Crystal & Symmetry & Functional & Volume [Å³ per atom] \\
\hline
ZnMg$_{5}$O$_{6}$ & P2/m, No. 10 & GGA-PBEsol & 9.4 \\
NiCuNbMg & F$\bar{4}$3m, No. 216 & LAK & 14.9 \\
LaRh2Zn3 & P6/mmm & GGA-PBEsol & 17.0 \\
BiSAt & P2$_{1}$/m, No. 11 & LDA+SOC & 34.0 \\